Computed values

1. aluminium phosphide (P4_2/mnm), +1.5% biaxial strain in the (100) plane, other dimensions held: SevenNet-0 (machine-learned potential) strain energy per atom 5.449 meV atom⁻¹, direction-averaged in-plane stress σ_ip (positive for tension) 2.599 GPa